Simulation summary

We ran revPBE on hexagonal AlC3Ta4 (P6_3/mmc) and found that its bulk modulus B is 229 GPa. In the lab, it shows a bulk modulus of 261 GPa (high-pressure X-ray diffraction).
We ran vdW-DF-cx on rhodochrosite (MnCO3) (R-3c) and found that its bulk modulus B is 105 GPa. Experimentally, it has a bulk modulus of 107 GPa.